We ran HSE06 on As on Ga's site next to B on Ga's site in zinc-blende GaAs [F-43m] (charge +1, spin 1/2, about Cs symmetry, nucleus: As with 1 B at 2.14 Å and 3 Ga at 2.49 Å, 3.43 Å from the atom with the most spin) (remark: the isotropic part lacks core polarization; in a test radical the isotropic part was over 25% off the all-electron value) and found that its smallest-magnitude principal value of the ⁷⁵As hyperfine tensor is 82.2 MHz, its ⁷⁵As hyperfine principal component A_2 (ordered by magnitude) is 86.4 MHz and its principal HFCC A(⁷⁵As), greatest in magnitude is 102 MHz.